Calculated properties

Formula; Symmetry; System; Functional; Remark; Result; experiment
Ru3Ge4; C2/m; -; r²SCAN; -; "volumetric mass density 8.624 g/cm^3; average nearest-neighbor distance 2.478 Å; a-axis lattice constant 11.86 Å; cell length b 3.944 Å; lattice parameter c 5.045 Å; lattice parameter β (conventional cell) 104.3 deg"; -
Sr4Al5La; P4/mmm; -; GGA-PBEsol; -; K0 36 GPa; -
ZrRuFeGe; F-43m; -; r²SCAN; -; formation energy per atom -0.38 eV atom⁻¹; -
Pt2Si3; P63/mmc; under an applied pressure of 4 GPa; TASK; -; electronic DOS in a window of about ±0.2 eV centered on the Fermi energy 0.211 states/eV per atom; -
Ca4SbBr5; C2/m; -; SevenNet-l3i5 (machine-learned potential); -; K0 13 GPa; -
PbHg6Te7; R3m; -; HSE06; -; calculated direct band gap 0.309 eV; -
ZrAuCuIn; F-43m; fixed ZrRhCuIn cell; TPSS; -; calculated bandgap energy 0.00 eV; -
V2CoNiSi2; P-4m2; +1% biaxial strain in the (001) plane; WC; doubtful; magnetic moment 0.06 μB/atom; -
BaSnS3; Cmcm; -; HSE12+SOC; -; atomic volume 24.5 A^3/atom; -
CdSc2Zr; P4/mmm; +0.75% biaxial strain in the (001) plane; HSE06; -; calculated bandgap energy 0.00 eV; -
Li4OBr2; I4/mmm; -1% biaxial strain in the (110) plane; PET-OMat-S (machine-learned potential); -; atomic volume 15.1 A^3/atom; -
AlIn3N3As; Pm; -; OFR2; -; electronic DOS in a window of about ±0.2 eV centered on the Fermi energy 0.094 states/eV per atom; -
Nb6AlSnC2; Fm-3m; -; MACE-MPA-0 (machine-learned potential); -; K0 180 GPa; -
YbPd5Al2; I4/mmm; -; SevenNet-0 (machine-learned potential); -; K0 126 GPa; -
TaRuCo; P63/mmc; -; GGA-PBEsol; doubtful: the average over energy may be far from the value at the Fermi level itself, and can even change the other way; electronic DOS in a window of about ±0.2 eV centered on the Fermi energy 0.661 states/eV per atom; -
MgCd7S4Se4; P3m1; -; GGA-PBEsol; -; mh* (harmonic average over directions) 0.297 m0; -
C4H6O2; Fdd2; -; HSE06+D3; -; effective mass of electrons 1.52 m0; -
UB12; Fm-3m; -; r²SCAN; -; formation energy per atom -0.28 eV atom⁻¹; formation enthalpy = -0.3454 eV/atom (298 K)
Ru3In2B2; Cmmm; -; r²SCAN; -; "electronic DOS in a window of about ±0.2 eV centered on the Fermi energy 0.532 states/eV per atom; GH 62.89 GPa; Young's modulus E in the Hill approximation 170.2 GPa; Poisson's ratio (Voigt–Reuss–Hill average) 0.353; longitudinal sound velocity vl (polycrystalline) 5.254 km/s; polycrystalline transverse sound velocity 2.503 km/s"; -
Sr2Bi2O2Se3; C2/m; -1.5% (001) biaxial strain; r²SCAN; -; calculated bandgap energy 1.43 eV; -
TaPd2Cu; I4/mmm; -; HSE06; -; "stiffness matrix element C13 167.4 GPa; stiffness matrix element C33 332.6 GPa; stiffness matrix element C44 103.2 GPa; Poisson's ratio (Voigt–Reuss–Hill average) 0.340"; -
Bi6S2Te7; C2/m; -4.5% biaxial strain in (100), no Poisson relaxation; HSE06+D3(BJ); -; calculated direct band gap 0.624 eV; -
Pb2Be2S3Se; R3m; -; MACE-MPA-0+D3(BJ) (machine-learned potential); doubtful: it relaxed to a cell whose proportions differ from the given one's by over 8%; atomic volume 20.7 A^3/atom; -
VSe; P63/mmc; -; r²SCAN; not the ground state; "a-axis lattice constant 3.789 Å; lattice parameter c 6.198 Å; volumetric mass density 5.597 g/cm^3; average nearest-neighbor distance 2.681 Å; minimum first-shell coordination distance d_min of Se 2.681 Å; maximum first-shell Se–neighbour separation r_max 2.681 Å"; a = 3.587, c = 5.989 Å (hexagonal)